{"formula": "Gd3Pd5", "sg": "Cmcm", "xc": "DFT-PBEsol", "mean atomic volume [A^3/atom]": 19}
{"formula": "PdGd2Sb4", "sg": "P-4m2, no. 115", "xc": "DFT-r2SCAN", "volumetric mass density [g cm⁻³]": 8.15, "E_compound − E_competing phases [meV/atom]": 56, "crystal binding energy relative to isolated atoms [eV per atom]": 4.05, "DOS at the Fermi level [per eV per atom]": 0.47}
{"formula": "SrLaAlO4", "sg": "I4mm", "xc": "DFT-r2SCAN", "computed band-gap energy [eV]": 3.5}
{"formula": "Ba3CoO5", "sg": "I4/mcm", "xc": "DFT-HSE06", "computed band-gap energy [eV]": 2.1}
{"formula": "Rb2InGe4As7", "sg": "Cm", "xc": "DFT-HSE06", "computed band-gap energy [eV]": 0.1}
{"formula": "Sr4Sn4O11", "sg": "P1", "case": "neutral O vacancy", "xc": "DFT-r2SCAN", "M_tot(with vacancy) − M_tot(pristine) [Bohr magnetons]": 0.00}
{"formula": "X2-Sc2SiO5", "sg": "C2/c, no. 15", "xc": "a fit to the RPA's screening (on r2SCAN's bands)", "range-separation parameter [Å⁻¹]": 1.42}
{"formula": "YCoC6N6", "sg": "P63/mmc, no. 194", "xc": "DFT-r2SCAN", "compression modulus [GPa]": 56}
{"formula": "Zr8ZnN4", "sg": "I4/m, no. 87", "case": "Ga interstitial defect", "xc": "DFT-r2SCAN", "net spin moment change of the simulation cell after inserting one gallium atom [Bohr magnetons]": 0.00}
{"formula": "GaGd", "sg": "Cmcm, no. 63", "xc": "DFT-r2SCAN", "formation energy [eV per atom]": -0.7}
{"formula": "Sc36CP12S24", "sg": "Pmm2, no. 25", "case": "non-spin-polarized", "xc": "DFT-r2SCAN", "formation energy [eV per atom]": -1.9}
{"formula": "La17BiSc6O36", "sg": "P1", "case": "(101) surface", "xc": "DFT-r2SCAN", "surface formation energy [J m-2]": 1.1}
{"formula": "MnSb3", "sg": "Im-3", "xc": "DFT-r2SCAN", "volumetric mass density [g cm⁻³]": 6.26, "E_compound − E_competing phases [meV/atom]": 55, "crystal binding energy relative to isolated atoms [eV per atom]": 2.78, "DOS at the Fermi level [per eV per atom]": 0.36}
{"formula": "LiMgPd2Al2", "sg": "P-3m1", "xc": "DFT-r2SCAN", "compression modulus [GPa]": 108}
{"formula": "Fe3MgSr4O12", "sg": "Im-3m, no. 229", "xc": "DFT-r2SCAN", "G [GPa]": 96, "modulus of elasticity in tension [GPa]": 237}
{"formula": "Co2NdB2", "sg": "I4/mmm, no. 139", "xc": "DFT-r2SCAN", "minimum anti-site pair energy [eV]": 3.74}